- adsorbate-free W(110), surface W atom (bonded to H and 10 W, and to 2 C of the adsorbate; 0.1 Å above the adsorbate-free surface's top heavy atom) beside intact adsorbed (2,4-dimethylpentadienyl)(ethylcyclopentadienyl)ruthenium, coverage 0.88 per nm²: r²SCAN+rVV10 (remark: partly dissociated, with a bond stretched by over 18%) length of the W–H bond 2.09 angstrom, smallest bond length d(W–W) 2.73 angstrom, upper end of the W–W bond-length range 3.17 angstrom, shortest W(surface)–C(adsorbate) bond length 2.39 angstrom, distance from W to its farthest bonded C neighbour in the adsorbate 2.52 angstrom